Computed values

With HSE06 hybrid DFT, we obtain for a (1 1 0)-oriented surface of As1 Au1 K1 Rb1 [Ama2, #40] (4.9-Å-thick slab) a theoretical minimum direct energy gap of 0.604 eV. Calculations on a (11-20)-oriented surface of Cs5 Cu1 Sb2 [R-3m, #166] (6.3-Å-thick slab) with r2SCAN meta-GGA yield a theoretical minimum direct energy gap of 0.439 eV. With HISS, we obtain for hexagonal LaH3O3 [P63/m] a theoretical minimum direct energy gap of 6.267 eV. With HSE06 hybrid DFT, we obtain for a (0 1 0)-oriented surface of As1 Ga4 N3 [Cm, #8] (8.4-Å-thick slab) a theoretical minimum direct energy gap of 1.498 eV. Calculations on a (11-20)-oriented surface of B2 Ga2 In1 P5 [R3m, #160] (5.4-Å-thick slab) with r²SCAN+D3(BJ)-ATM (remark: doubtful: the cells may differ in a second way, such as a distortion that only some of them made, so their differences needn't come from the stated change) yield a theoretical minimum direct energy gap of 0.339 eV. Calculations on a (1 0 0)-oriented surface of Ag1 Cu1 In2 Te4 [I-42m, #121] (6.3-Å-thick slab) with HSE06 hybrid DFT yield a theoretical minimum direct energy gap of 1.282 eV. Calculations on a two-dimensional crystal of Br1 H1 S1 Zr1 [R3m, #160] (2-layer slab) with HSEsol yield a theoretical minimum direct energy gap of 1.364 eV. Calculations on a (11-20)-oriented surface of Be2 Mg1 P2 [P-3m1, #164] (5.4-Å-thick slab) with DFT (PBEsol) yield a theoretical minimum direct energy gap of 0.886 eV. Calculations on a (0 1 0)-oriented surface of Ba2 Cu2 Hf1 S5 [C2/m, #12] (7.8-Å-thick slab) with HSE06 hybrid DFT yield a theoretical minimum direct energy gap of 2.325 eV. When bulk Mg1 O1 (Fm-3m) is measured, the band gap is 7.7 eV (direct, optical). With revTPSS, we obtain for a (10-10)-oriented surface of Mg1 O1 [P6$_3$mc, #186] (11.3-Å-thick slab) a theoretical minimum direct energy gap of 2.286 eV. With r²SCAN+D3(BJ)-ATM, we obtain for Ag1 Bi1 O1 Se1 [P4/nmm, #129] a theoretical minimum direct energy gap of 1.007 eV. Calculations on a (11-20)-oriented surface of ordered In$_{0.25}$Al$_{0.75}$P$_{0.25}$As$_{0.75}$ [P3m1, #156] (4.0-Å-thick slab) with HSE06 hybrid DFT yield a theoretical minimum direct energy gap of 2.814 eV.